When neutral Cr$_\text{Ti}$ (site 3 of 4) in monoclinic C10 Cr1 Ti8 W1 (space group C2/m) (pure-element reservoirs, 40-atom supercell) is calculated with HSE06 (remark: doubtful: it includes the strain energy of another functional's geometry), the formation energy is 2.93 eV.

We ran SevenNet-l3i5 (machine-learned potential) on orthorhombic Al1 Ni5 S1 Se1 (space group Cmcm) (remark: doubtful: it includes the strain energy of another functional's geometry) and found that its E$_f$ is -0.43 eV per atom.

We ran optB88-vdW on monoclinic Mo1 S4 V1 (space group C2/m) (remark: doubtful: it includes the strain energy of another functional's geometry) and found that its E$_f$ is -1.11 eV per atom.

When the (1 1 0) surface of monoclinic Cu2 Hf1 Se2 Te1 (space group C2/m) (3.8 Å thick film) is calculated with PBEsol, the surface energy γ is 0.44 J/m2.

We ran optB88-vdW on Li$_\text{Zn}$ (site 1 of 3) in orthorhombic ordered CaZn$_2$In$_{0.5}$Ga$_{1.5}$ (space group C222) (1-in-12 replacement) (remark: doubtful: it includes the strain energy of another functional's geometry) and found that its ΔE$_{sub}$ is -0.06 eV.

When Mn2Ni4Au2N (space group I4/mmm) is calculated with HSE06 (remark: not the ground state), the net spin moment is 1.25 μB/atom.

When the (11$\bar{2}$0) surface of hexagonal N2 P1 Sn1 Zr4 (space group P$\bar{6}$m2) (6.7 Å thick film) is calculated with HSE06, the calculated bandgap energy is 0.00 eV.

We ran LDA on Bi$_\text{Ge}$ in cubic Ge1 O6 Sr2 Zr1 (space group Fm$\bar{3}$m) (1-in-4 replacement) (remark: doubtful: the cell's symmetry or starting geometry may have kept it from a lower structure) and found that its net spin magnetization integrated over the cell is 0.383 μB and its highest spin moment of any atom is 0.103 μB.

When Al$_\text{Pd}$ (next to 7 Pd and 5 Ti) in monoclinic Pd3 Ti2 (space group C2/m) (1-in-18 replacement) is calculated with rMS-RPBEl, the average DOS within approximately ±0.4 eV of the Fermi level is 0.789 states/eV per atom.

We ran r2SCAN on neutral La$_\text{i}$ in monoclinic C1 La6 N2 O3 (space group C2/m) (pure-element reservoirs, 36-atom supercell) and found that its formation energy is 5.76 eV.

We ran TM on neutral V$_\text{Ge}$ (site 1 of 2) in orthorhombic Ge2 La5 Te1 (space group Fmmm) (32 atoms per supercell) and found that its average DOS within approximately ±0.4 eV of the Fermi level is 1.201 states/eV per atom.

We ran PBEsol on HfFe2Al (space group Immm) and found that its lattice constant a is 4.208 Å, its b is 4.209 Å, its cell parameter along the c axis is 5.951 Å, its mass per unit volume is 9.991 g/cm3, its average nearest-neighbor distance ⟨d$_{NN}$⟩ is 2.577 Å and its mean interatomic distance between hafnium and its 8 nearest neighbouring atoms is 2.577 Å.

We ran v2-sregTM on the (010) surface of AcLaS4 (space group Cm) (12.9 Å film) and found that its E$_{vac}$ − E$_{VBM}$ is 4.64 eV.

When tetragonal Ni1 Ru2 Sc3 (space group P4/mmm) is calculated with r2SCAN (remark: doubtful), the average DOS within approximately ±0.2 eV of the Fermi level is 0.376 states/eV per atom.

When the (11-20) surface of La2AsSb (space group P63/mmc) (8.8 Å film) is calculated with WC, the calculated bandgap energy is 0.16 eV.

We ran r2SCAN on the (1 0 0) surface of tetragonal Al1 Ba1 Ga1 (space group P4/nmm) (11.1 Å thick film) and found that its surface energy γ is 0.73 J/m2.

When orthorhombic Hf2 Mo1 Si2 Ta1 (space group Pmn2$_1$) is calculated with PET-OMAD-S (machine-learned potential), the frequency of the lowest Γ-point optical mode (negative values denote imaginary frequencies) is 95.64 cm⁻¹.

We ran HSE06+D3 on trigonal ordered Ga$_{0.5}$Al$_{0.5}$Te$_{0.125}$Se$_{0.375}$S$_{0.5}$ (space group P3m1) and found that its E$_{mix}$ (ref. GaAlTeS and GaAlSeS, both P3m1) is 1.047 meV per atom.

When ilmenite-type ZnGeO$_3$ is calculated with GW (G0W0@r2SCAN), the calculated largest E$_g$ near the Fermi energy is 4.588 eV and the calculated gap between the highest occupied and lowest unoccupied levels is 4.588 eV.

When Zr$_\text{Hf}$ in hexagonal HfB$_2$ (1-in-8 replacement) is calculated with LDA+SOC, the ΔE$_{sub}$ is 0.04 eV.

When rhombohedral Cs2 O8 Se2 Sr1 (space group R$\bar{3}$m) is calculated with MACE-MPA-0 (machine-learned potential), the E$_f$ is -1.67 eV per atom.

When trigonal Al3 Cu3 Ir2 (space group P3m1) is calculated with PBEsol, the average DOS within approximately ±0.4 eV of the Fermi level is 0.371 states/eV per atom.

When triclinic Ni3 Pd3 Sn1 Sr2 (space group P1) is calculated with PET-OMat-S (machine-learned potential), the polycrystalline transverse sound velocity is 1.859 km s⁻¹ and the elastic Debye temperature θ$_D$ is 233.5 K.

We ran HSEsol on the (1 0 0) surface of CuMoO$_4$-III (space group P$\bar{1}$) (4.6 Å thick film) (remark: not the ground state) and found that its net spin moment is 0.17 μB/atom.